Within RPBE//r2SCAN+rVV10, the reaction O-H* + MoO2Cl2 → O-MoO2Cl* + HCl (first ligand exchange) on Si(100)-(2×1), with one OH and one H on each dimer, and every OH on the same side of the row (1.18 nm² cell) (remark: not checked against measurements) is found to have a reactant adsorption energy (negative if bound) of 0.29 eV, an energy of reaction between isolated reactants and isolated products of 0.47 eV, a reaction energy to the adsorbed product state, referenced to the separated reactants, before desorption of 0.75 eV and a desorption energy of the gaseous product of -0.28 eV.
Within ωB97M-V//r2SCAN+rVV10, the reaction O-Hf(NEt2)3* + H2O → O-Hf(NEt2)2(OH)* + HNEt2 (co-reactant's ligand exchange; following O-H* + Hf(NEt2)4 → O-Hf(NEt2)3* + HNEt2; the grafted Hf is bonded to one O and one OH of the surface) on hydroxylated α-cristobalite SiO2(101) with 4.9 single silanols per nm² (1.63 nm² cell) (remark: not checked against measurements) is found to have a reactant adsorption energy (negative if bound) of -0.74 eV, an energy of reaction between isolated reactants and isolated products of -0.05 eV, a best-site reaction energy including product desorption, from separated reactants to separated products (best of the sites found) of -0.52 eV, a reaction energy to the adsorbed product state, referenced to the separated reactants, before desorption of -0.85 eV and a desorption energy of the gaseous product of 0.80 eV.